Simulation summary

- Zr2PdAu (space group P4/mmm, #123): DFT-r2SCAN c44 64.34 GPa
- Cs4Cu2AuAg (space group Pmm2, #25): MACE-MPA-0 (machine-learned potential) elastic Debye temperature θ_D 104.1 K
- C40 VSi2 (space group P6222, #180): LDA (VWN) calculated E_g 0.00 eV; vs lab value: band gap = 0 eV (a metal, no gap)
- Cu3BiSe4 (space group C2/m, #12): DFT-r2SCAN frequency of the lowest Γ-point optical mode (negative values denote imaginary frequencies) 18.01 cm^-1
- CuTeF6 (space group Fm-3m, #225): DFT-r2SCAN E_f -1.94 eV/atom
- Ta2Pd3RhAl2 (space group I4mm, #107): DFT-PBEsol polycrystalline P-wave velocity 5.258 km/s, v_t (polycrystal) 2.718 km/s, elastic Debye temperature θ_D 370.0 K
- MgVGe (space group P4/nmm, #129): vdW-DF3-opt1 N(E) within ~0.2 eV of E_F 0.533 states/eV per atom
- Cs2H2FI3 (space group Fmm2): GW (G₀W₀@r2SCAN) calculated direct band gap 5.794 eV
- MoNiSi2 (space group Cm): DFT-HSE06 (remark: doubtful: it includes the strain energy of another functional's geometry) E_f -0.29 eV/atom
- Zr3SeTe5 (space group P3m1, #156), +1.6% (0001) biaxial strain, out-of-plane dimension fixed: HSE06+D3(BJ) N(E) within ~0.2 eV of E_F 0.165 states/eV per atom, strain energy 4.705 meV/atom, average of the two in-plane principal stresses (tension taken as positive) 1.704 GPa
- AgPd (space group P4/nmm, #129), 2/2 superlattice: EAM (force field) volume 15.8 Å3/atom
- TaTiSi (space group P-62m): DFT-HSE06 N(E) within ~0.2 eV of E_F 0.413 states/eV per atom
- Pt5Pb (space group Cmmm, #65): DFT-PBEsol (remark: without LO-TO splitting) highest-frequency Γ mode without LO–TO splitting 169 cm^-1
- Pt3Ni2Cu (space group P4/mmm): PET-OMat-S (machine-learned potential) volume 13.5 Å3/atom
- MoWSe6 (space group P4/n, #85): DD-r2SCANH calculated direct band gap 1.346 eV
- CsCaBr2Cl (space group Cmmm): DFT (LDA) (remark: doubtful: it includes the strain energy of another functional's geometry) alloy formation enthalpy from the P4/mbm parent compounds CsCaCl3 and CsCaBr3 0.897 meV/atom
- Y2RuSi2 (space group P4/mbm, #127): r2SCAN-L volume 19.1 Å3/atom
- MnIr (space group Pmma, #51): DFT-r2SCAN (remark: not the ground state; doubtful; without LO-TO splitting) highest-frequency Γ mode without LO–TO splitting 274 cm^-1
- MgTi2Rh (space group P4mm), at 6 GPa: DFT (LDA) N(E) within ~0.2 eV of E_F 0.436 states/eV per atom, mean magnitude of the group velocity on the Fermi surface 3.752 10⁵ m/s
- TiO2 (space group Pna21, #33), +2% [010] uniaxial strain: DFT-PBEsol lattice parameter a 5.841 Å, b-axis lattice constant 8.500 Å, c-axis length 5.841 Å, mass per unit volume 1.829 g/cm³, mean nearest-neighbor separation 1.806 Å, shortest O–neighbor distance in the first coordination shell 1.806 Å; vs lab value: unstrained TiO2 (phase not stated): density = 4.25 g/cm³ (theoretical density)
- Sr2AuSb (space group P4/mmm, #123): GAM frequency of the lowest Γ-point optical mode (negative values denote imaginary frequencies) 38.64 cm^-1
- SrMgPdZn (space group R3m): DFT-HSE06 calculated E_g 0.00 eV
- Cu3VS2Te2 (space group Cmm2): PET-OMAD-S (machine-learned potential) (remark: without LO-TO splitting) highest-frequency Γ mode without LO–TO splitting 420 cm^-1
- AgBGeO4 (space group I-4): DFT-PBEsol volume 11.8 Å3/atom